Computed values

compound & symmetry & case & experiment & method & remark & result \\
\hline
(010)-oriented ZrTi2Ni surface & Cmcm & ISPIN = 1 & - & r2SCAN meta-GGA & - & surface energy 2.20 J/m² \\
Ga4Cr2O9 & P-3c1 & - & - & r2SCAN+U & - & density 6.02 g/cm³ \\
Cu2ZnSiSe2S2 & C2 & - & - & r2SCAN meta-GGA & - & hydrostatic piezoelectric coefficient 0.2 pC/N; least principal strain coefficient in a field along the polar axis -0.58 pC/N; largest piezoelectric shear coefficient 1.6 pC/N; largest coupling of a shear thickness vibration 0.1 % \\
Ba2CuScO4 & P4/mmm & - & - & Boltzmann equation in r2SCAN+U & - & share of the lattice thermal conductivity that is tunnelling between modes at 300 K by the Boltzmann equation in r2SCAN+U 6.73 %; ratio of the best direction's lattice thermal conductivity to the worst's at 300 K by the Boltzmann equation in r2SCAN+U 1.28; lattice thermal conductivity in its worst direction at 300 K by the Boltzmann equation in r2SCAN+U 3.40 W/(m K); mean width of the phonons, as a share of their frequency, at 300 K by the Boltzmann equation in r2SCAN+U 3.93 %; mean lattice thermal conductivity at 300 K by the Boltzmann equation in r2SCAN+U 4.03 W/(m K) \\
LiN2 & P63/mmc & - & - & rev-vdW-DF2 & - & net magnetic moment 0.00 μB per atom \\
CaPdSi & P21/c & - & - & r2SCAN meta-GGA & - & net magnetic moment 0.00 μB per atom \\
NaInSi2O6 & C2/c & - & - & r2SCAN meta-GGA & - & lattice thermal conductivity along a at 300 K by the Boltzmann equation in r2SCAN 3.80 W/(m K); lattice thermal conductivity along b at 300 K by the Boltzmann equation in r2SCAN 3.29 W/(m K); lattice thermal conductivity along c at 300 K by the Boltzmann equation in r2SCAN 6.43 W/(m K); free path beyond which half of the heat is carried at 300 K by the Boltzmann equation in r2SCAN 15.0 nm; mean lattice thermal conductivity with one isotope of each element at 300 K by the Boltzmann equation in r2SCAN 4.51 W/(m K); share of the heat-carrying phonons' scattering that is by four-phonon collisions at 300 K by the Boltzmann equation in r2SCAN 13.9 % \\
Na5Ca3Sb2O10 & P1 & - & - & r2SCAN+U & - & formation energy -2.27 eV per atom \\
(100)-oriented BiPtSe surface & P213 & - & - & r2SCAN+rVV10 & - & surface energy 0.66 J/m² \\
SiPN3 & Pmn21 & element: P & - & r2SCAN-L & - & mean shielding of ³¹P 331 ppm; spread of ³¹P's shielding between its sites 0 ppm \\
SrSc2O4 & Pnma & - & - & r2SCAN meta-GGA & - & lattice thermal conductivity along a at 300 K by the Boltzmann equation in r2SCAN 5.44 W/(m K); lattice thermal conductivity along b at 300 K by the Boltzmann equation in r2SCAN 11.10 W/(m K); lattice thermal conductivity along c at 300 K by the Boltzmann equation in r2SCAN 4.91 W/(m K); free path beyond which half of the heat is carried at 300 K by the Boltzmann equation in r2SCAN 26.3 nm; mean lattice thermal conductivity with one isotope of each element at 300 K by the Boltzmann equation in r2SCAN 7.18 W/(m K); share of the heat-carrying phonons' scattering that is by four-phonon collisions at 300 K by the Boltzmann equation in r2SCAN 3.9 % \\
GeSiTe3 & P-31m & - & - & r2SCAN meta-GGA & - & formation energy -0.06 eV per atom \\
RaNb2O6 & C2221 & - & - & r2SCAN meta-GGA & - & formation energy -3.09 eV per atom \\
Sr4Zr3O10 & Pbca & - & - & HSE06 hybrid DFT & - & calculated band gap 5.33 eV \\
MgCd2S3 & Imm2 & - & - & AMSET without the carriers' screening of phonons (r2SCAN's bands fitted to HSE06's, with spin-orbit coupling) & - & mobility of electrons at 900 K by AMSET 32 cm²/(V s); peak power factor with electrons at 900 K by AMSET 3.8 μW/(cm K²); Seebeck coefficient with 10¹⁹ electrons per cm³ at 900 K by AMSET -252 μV/K; peak figure of merit with electrons at 900 K for an assumed lattice 0.27; mobility of electrons at 900 K by AMSET along the second-best axis 31 cm²/(V s); rate at which polar phonons scatter electrons in the pure crystal at 900 K 212.5 per ps \\
CuGa2O4 & I41/amd & - & CuGa2O4 (spinel, Fd-3m): density 6.17 g/cm³ (X-ray density) & r2SCAN+U & - & density 6.20 g/cm³; energy above competing phases 51 meV/atom \\
(0001)-oriented RbMg4P3 surface & R-3m & - & - & r2SCAN+rVV10 & may be polar & surface energy 0.82 J/m² \\
stannite Cu2HgGeS4 & I-42m & - & - & HSE06 hybrid DFT & - & lattice thermal conductivity in its best direction at 300 K by the Boltzmann equation in HSE06 2.57 W/(m K) \\
Zr3O3N2 & Cmcm & - & - & r2SCAN+rVV10 & - & formation energy -2.87 eV per atom \\
HoCrO4 & I41/amd & - & - & r2SCAN+U & 4f moments left out & net magnetic moment 0.17 μB per atom \\
(111)-oriented MnSb3 surface & Im-3 & - & - & r2SCAN meta-GGA & - & work function 4.39 eV \\
ordered AlAs0.5P0.5 & P-4m2 & - & - & r2SCAN+rVV10 & - & net magnetic moment 0.00 μB per atom \\
Be2PbGeAs4 & I-4 & - & - & r2SCAN meta-GGA & - & shear modulus 47 GPa; Young's modulus 114 GPa \\
Ca2HgCdSe4 & I-42m & - & - & r2SCAN meta-GGA & - & net magnetic moment 0.00 μB per atom \\